First-principles data

Crystal	Method	Result
rhombohedral KErS2 (10-11)/tetragonal zinc germanium phosphide (110) stack	r²SCAN+rVV10	work of separation 0.56 J/m²; shortest distance across 2.13 Å; interface dipole -2.00 eV
Al0.1875Ga0.8125Sb/In0.125Ga0.875As0.1875Sb0.8125 on GaSb(110)	HSE06 with spin–orbit coupling	electron barrier from the first layer into the second -0.454 eV; hole barrier from the first layer into the second -0.016 eV; calculated first layer's gap 0.802 eV; calculated second layer's gap 0.331 eV
hexagonal Ti2GaC (0001)/hexagonal potassium bismuthide (0001) stack	r²SCAN+rVV10	shortest distance across 2.71 Å; interface dipole 2.61 eV
1L-MoSi2N4/1T-TaSe2	r²SCAN+rVV10	unrelaxed work of separation 0.306 J/m²; spacing 3.359 Å; work function of the contact 4.823 eV